Simulation summary

gaseous SiCl(NH2) (name: amidochlorosilicon) was studied in G0W0@ωB97X-D3(BJ)//ωB97X-D3(BJ) (remark: not checked against measurements), where its binding energy of occupied level 8 (counted from the highest, with levels of like energy grouped) equals 24.8 eV and its binding energy of occupied level 9 (counted from the highest, with levels of like energy grouped) equals 27.5 eV.

a near-interfacial H_i defect in the a-Al2O3/single-layer MoS2 heterostructure (0.3 Å into monolayer MoS2 from interface 2, bonded to 1 O in charge state +1 and to 1 S in charge state -1) was studied in TASK (remark: one site in one model; one charge is only metastable; the same calculation in HSE06 missed its lab check), where its transition level above valence band of monolayer MoS2 (0/-1) equals 1.88 eV.

Within rev-vdW-DF2, the reaction Al(N(CH3)2)3* → Al(N(CH3)2)2* + N(CH3)2* on Al-terminated RuAl(100) precovered with 1.9 Me-amd per nm² (1.61 nm² cell, Me-amd: N,N'-dimethylacetamidinate) is found to have a Al-N distance in the transition state (breaking bond) of 3.30 Å, a magnitude of the transition state's imaginary frequency (rigid slab) of 115 cm-1, a net Bader charge on the adsorbate in the transition state of -0.57 e and a zero-point correction to the forward barrier of -0.04 eV.

Within HSE06+D3(BJ)//r2SCAN+rVV10, an isolated hafnium adatom on the clean (0001) face of alpha-phase Al2O3 (remark: the same calculation in r2SCAN+rVV10 missed its lab check on metal adatoms; the adatom is metastable, as it's lower once it enters or rearranges the surface) is found to have an adsorption energy from the free atom (negative if bound) of -4.503 eV.

S bound to the Si vacancy in TiSi2 (Cmcm) (minimum-energy V_Si site, local environment of S: 8 Si, 4 Ti) was studied in RPBE on rescaled r2SCAN geometries (remark: not checked against measurements; includes the vacancy's move to another kind of site), where its binding energy of interstitial S to the vacancy (positive if they attract, without zero-point energy) equals 4.30 eV and its binding energy of interstitial S to the vacancy (positive if they attract, with zero-point energy from r2SCAN) equals 4.33 eV.

the second transition state in the aqueous cleavage of the Si-O bond of Si(OH)3-OH by OH⁻ (1 further explicit water, etchant at 1 mol/L, associative path; at this point: Si-O breaks and H transfer) was studied in ωB97M-V/SMD//B3LYP-D4, where its Si-O Wiberg bond order (bond to the leaving group) equals 0.23, its intrinsic atomic orbital charge on the central Si equals 1.89 e and its intrinsic atomic orbital charge on the leaving O equals -0.98 e.

A scandium–scandium defect pair (ScSi–ScSi) in 4H-SiC (P63mc) (Si_k–Si_k site pair, M(q = -1) = 1 μ_B, M(q = -2) = 0 μ_B) was studied in HSE06 hybrid DFT (remark: the pair isn't bound at some charges; from an extrapolated curve; such barriers missed their lab check, and real ones can be far lower), where its classical capture barrier from the configuration-coordinate curves (hole capture at charge -2) equals 0.34 eV.

A surface N atom (bonded to H and 2 Si, and to Al of the adsorbate; 0.8 Å below the adsorbate-free surface's top heavy atom) beside intact adsorbed AlMe3 on amorphous Si3N4 with surface densities of 4.3 F per nm² and 4.3 NH per nm² (surface coverage 0.86 nm⁻²) was studied in r2SCAN ΔSCF on r2SCAN+rVV10 geometries (remark: its lab check passed, but had no case like this; one small patch, and a learned potential made the glass; the surface is metastable, as it has a lower form), where its core-level N 1s binding energy (from the vacuum level of the adsorbate-free surface, calibrated to one measured line) equals 403.46 eV, its core-level N 1s binding-energy shift (relative to the substrate's own line) equals 0.65 eV, its initial-state part of the N 1s shift (relative to the substrate's own line) equals 0.40 eV and its final-state (screening) part of the N 1s shift (relative to the substrate's own line) equals 0.25 eV.

A zinc–gallium defect pair (ZnSn–GaSn) in rutile SnO2 (charge -2, spin 1/2, about Cs symmetry, nucleus: Zn with 6 O at 2.04 to 2.29 Å, part of the defect, 2.29 Å from the atom with the most spin) was studied in HSE06 hybrid DFT, where its quadrupole coupling eQVzz/h of ⁶⁷Zn equals 10.5 MHz, its field-gradient asymmetry η equals 0.26, its net spin on the atom (in its Voronoi cell) equals -0.003 electrons, its net s spin on the atom (in its PAW sphere) equals -0.001 electrons, its net p spin on the atom (in its PAW sphere) equals -0.002 electrons and its net d spin on the atom (in its PAW sphere) equals 0.001 electrons.

Within binary-encounter-Bethe (BEB) theory on G0W0 levels//ωB97X-D3(BJ), gaseous OsOF2 (name: difluorooxoosmium) (remark: not checked against measurements) is found to have an electron-impact ionization rate coefficient (Maxwellian electrons, kT = 2 eV) of 1.7e-16 m³/s, an electron-impact ionization rate coefficient (Maxwellian electrons, kT = 3 eV) of 1.4e-15 m³/s, an electron-impact ionization rate coefficient (Maxwellian electrons, kT = 5 eV) of 9.2e-15 m³/s and an electron-impact ionization rate coefficient (Maxwellian electrons, kT = 10 eV) of 5.2e-14 m³/s.

A Zn atom (bonded to 5 O; 3.29 Å from the defect) at an O vacancy holding one H (charge +1; as H on metal; the missing O was bonded to 1 Ga and 2 Zn; nearest metals Ga at 1.7 Å, Zn at 1.9 Å, Zn at 3.3 Å, Zn at 3.3 Å and Ga at 3.3 Å) in Ga-Zn-O in the amorphous phase (Ga:Zn at. ratio 1:2) was studied in r2SCAN meta-GGA (remark: such values missed their lab check; a learned potential made the glass), where its quadrupole coupling C_Q of ⁶⁷Zn equals -18.1 MHz and its field-gradient asymmetry η equals 0.58.

Within PBEsol on r2SCAN geometries, In_W substitutional defect in amorphous WSi2 (mean value over the sites sampled) (remark: not checked against measurements; a learned potential made the glass; sites were chosen for an easy hop of the host's atom) is found to have a barrier to hop into a neighbouring W vacancy of 0.81 eV.